Computed values

compound & method & cohesive energy per volume by diffusion Monte Carlo [eV/Å³] \\
\hline
zinc-blende CSi & derived from r²SCAN and from diffusion Monte Carlo on cohesion (with LDA's fixed nodes) & 0.627 \\